Computed values

| Compound | Symmetry | Case | Functional | Result |
|---|---|---|---|---|
| CdKO$_2$Rb | I4mm, tetragonal | - | HSE06 hybrid DFT | unit-cell edge length a 4.047 Å; c-axis length 14.40 Å; mass per unit volume 3.788 g/cc; average nearest-neighbor distance 2.282 Å; minimum first-shell distance around O 1.967 Å; maximum distance from O to its first-shell neighbors 1.968 Å |
| AuPb | P63/mmc | - | HSE06 hybrid DFT | volume per atom 25 Å^3/atom |
| AgInSn | F$\bar{4}$3m, cubic | - | PET-OMat-S (machine-learned potential) | volume per atom 25 Å^3/atom |
| B$_2$CS | I$\bar{4}$2d, tetragonal | - | HSE06 hybrid DFT | formation energy from the elements -0.2 eV per atom |
| Ti2SiMoC4 | P3m1 | - | TPSS | density of electronic states g(E) within roughly 0.2 eV on either side of the Fermi level 0.281 states/eV per atom |
| AgK$_5$O$_2$Po | P4/mmm, tetragonal | - | DFT (PBEsol) | volume per atom 30 Å^3/atom |
| MnSb$_2$Sc$_3$Zr$_3$ | P$\bar{6}$2m, hexagonal | under an applied pressure of 2 GPa | r2SCAN meta-GGA | density of electronic states g(E) within roughly 0.2 eV on either side of the Fermi level 0.867 states/eV per atom; electron spin polarization in an energy window around E$_F$ 28.24 %; largest single-site spin moment (m$_{max}$) 2.182 Bohr magnetons |
| C$_{10}$H$_6$B$_2$F$_4$N$_4$ | C2/m, monoclinic | - | r2SCAN+D3(BJ) | formation energy from the elements -0.5 eV per atom |
| MgHg2Zn3Te6 | P3m1 | -2.4% biaxial strain in the (10-10) plane | HSE06 hybrid DFT | theoretical electronic band gap 1.1 eV |
| Cd$_5$OTe$_4$ | I$\bar{4}$m2, tetragonal | -1.2% uniaxial strain parallel to [001] | DFT (PBEsol) | theoretical min. direct gap 0.454 eV |
| CdO$_8$Zn$_7$ | P3m1, trigonal | - | r2SCAN meta-GGA | volume per atom 12 Å^3/atom |
| AlIn$_2$O$_6$Ru | R$\bar{3}$, rhombohedral | - | HSE06 hybrid DFT | theoretical electronic band gap 1.4 eV |